Computed values

Au4Cu (space group C2/m), neutral H interstitial, 30-atom cell; DFT-PBEsol; DOS near E_F (about ±0.4 eV) 0.277 states/eV per atom
Hf3N4 (space group R-3m, rhombohedral), (11-20) surface, thickness t = 6.8 Å; HSE12; valence band maximum below the vacuum level 4.44 eV
RuIrPd (space group P3m1), (11-20) surface, 6.8 Å film; DFT-PBEsol; surface energy per unit area 2.93 J m⁻²
Nb3MoCoNiCu2 (space group Pmm2); SevenNet-l3i5 (machine-learned potential) (remark: doubtful: it relaxed to a cell whose proportions differ from the given one's by over 8%); alloy formation enthalpy from the P4mm parent compounds Nb3MoCo2Cu2 and Nb3MoNi2Cu2 -6.859 meV atom⁻¹
Li3AgBi4Zr2O8Se4 (space group C222); DFT (r2SCAN); density ρ 7.575 g/cm^3; mean nearest-neighbour distance 2.373 Å; a-axis length 5.392 Å; b lattice parameter 23.99 Å; unit cell dimension c 5.392 Å; average distance d_avg from Li to the 8 nearest atoms 2.621 Å
V3WRu2 (space group Cmmm, orthorhombic); DFT-PBEsol; DOS near E_F (about ±0.4 eV) 0.943 states/eV per atom; Voigt–Reuss–Hill shear modulus 121.6 GPa; modulus of elasticity (Hill average) 317.7 GPa; ν_VRH 0.306; v_L (polycrystal) 6.270 km s⁻¹; v_t (polycrystal) 3.313 km s⁻¹
Ba2PtCuSb2 (space group P-6m2), Ge substituting for Sb (next to 3 Pt), 1 in 8; BLYP (remark: doubtful: it includes the strain energy of another functional's geometry); substitutional energy 0.54 eV
L12 TiPt3 (space group Pm-3m), Fe substituting for Ti, 1 in 8; hybrid DFT (HSE06) (remark: doubtful); substitutional energy 1.72 eV